Simulation summary

[optB88-vdW//rev-vdW-DF2] bond scission of adsorbed CH₂CH that gives CH₂C* and H* on ruthenium (101̄5) (remark: the same calculation in rev-vdW-DF2 missed its lab check): activation barrier from the adsorbed reactant = 0.22 eV
[RPBE//rev-vdW-DF2] bond scission of adsorbed RhCl(CO) that gives Rh(CO)* and Cl* on rhodium (111): activation barrier from the adsorbed reactant = 0.47 eV
[optB88-vdW//rev-vdW-DF2] cleavage of hydrogen from surface-bound CF₃CHCHC(CF₃)O, with CF₃CCHC(CF₃)O and H both staying adsorbed, on θ-CuAl₂(001) terminated by aluminum (remark: the same calculation in rev-vdW-DF2 missed its lab check): activation barrier from the adsorbed reactant = 1.47 eV, energy of the transition state relative to the gas-phase reactant = -2.06 eV
[rev-vdW-DF2] the reaction C2H2* → CHC* + H* on Mo(110) precovered with 10.7 O per nm², 1.12 nm² cell (remark: this method missed its lab check on clean surfaces' barriers; the layer has a lower arrangement that the search missed; the layer rearranges into a higher form than its reference, and a lower one may exist): activation barrier from the adsorbed reactant = 1.52 eV, energy of the transition state less that on the clean surface, both relative to the gas = 1.11 eV
[optB88-vdW//rev-vdW-DF2] bond scission of adsorbed CH₃I that gives CH₃* and I* on tungsten (110) (remark: the same calculation in rev-vdW-DF2 missed its lab check): activation barrier from the adsorbed reactant = 0.30 eV, energy of the transition state relative to the gas-phase reactant = -0.90 eV
[optB88-vdW//rev-vdW-DF2] the reaction CH3NH* → CH3N* + H* on Al/Ir-terminated IrAl(110) (remark: the same calculation in rev-vdW-DF2 missed its lab check): activation barrier from the adsorbed reactant = 0.90 eV
[rev-vdW-DF2] Ir(111): cyclo[CCH₂CH₂CHCCHCH₂CH]* → cyclo[CCCH₂CH₂CCHCH₂CH]* + H* (remark: this method missed its lab check): activation barrier from the adsorbed reactant = 0.32 eV
[r2SCAN+rVV10//rev-vdW-DF2] bond cleavage in CH₃NCH* yielding CH₃N* and CH* on a hexagonal MoSi₂(101̄1) surface terminated by Si atoms (remark: the same calculation in rev-vdW-DF2 missed its lab check; the barrier may be too low, as DFT didn't follow the whole path): activation barrier from the adsorbed reactant = 1.19 eV
[rev-vdW-DF2] surface reaction CH₃NCH(ad) → CH₃N(ad) + CH(ad) on Si-terminated TiSi₂(021) (C49 phase, axis order a < c < b) (remark: this method missed its lab check): activation barrier from the adsorbed reactant = 0.67 eV